DFT results

| compound | symmetry | system | functional | remark | result |
|---|---|---|---|---|---|
| scheelite-type BaWO4 | - | neutral O_i, 24-atom supercell, elemental reference states | DFT-PBE | - | E_form 1.2 eV |
| ZrSiC2 | R3m | neutral C-on-Zr antisite, under +3.6% of biaxial strain in the (0001) plane (on the ordered crystal's own axes), 28-atom cell, from the pure elements | DFT-PBE | doubtful: it includes the strain energy of another functional's geometry | E_form 4.1 eV |
| MgGePb2N4 | I-4 | - | DFT-PBEsol | - | a-axis lattice constant 5.173 Å; c 9.093 Å |
| NaLiTa2O6 | R3 | Hf_Ta (site 2 of 2), 1/8 substitution | DFT-PBEsol | - | a-axis lattice constant 5.360 Å; c 13.81 Å; average distance from the impurity site to the 6 nearest atoms 2.059 Å; volumetric strain based on volume per atom 1.233 % |